* clean Cu(111), band of the bend of CH bonded to two C and Ru (mixed with the skeletal bend at CH bonded to two C and Cu; bend of CH bonded to two C and Cu; the 6th highest in wavenumber of 6 such; 6 modes per cell) at the reacting site after the step RuCp2 → Ru(C5H5)* + C5H5*, 0.9 nm² surface cell: GGA-PBEsol (remark: such values missed their lab check in r2SCAN+rVV10; the product may have lower forms) intensity-weighted mean harmonic frequency 773 cm-1
* In-Ga-Zn oxide (amorphous, 3:1:2 metal atomic ratio), Zn atom (neighbours O at 2.00, 2.03, 2.07, 2.08 and 2.08 Å; nearest metal Zn at 2.95 Å; 2.66 Å from the defect) at interstitial H (charge +1; as a hydroxyl; nearest metals Zn at 2.4 Å, Zn at 2.5 Å, Zn at 2.7 Å, Zn at 2.8 Å and Ga at 3.1 Å): LAK ΔSCF on r2SCAN geometries (remark: not checked against measurements; a learned potential made the glass; without the cell's charged background, about 0.2 eV higher per unit of positive charge) Zn 2p core-level shift (CLS) from the mean Zn binding energy in the pristine film -0.08 eV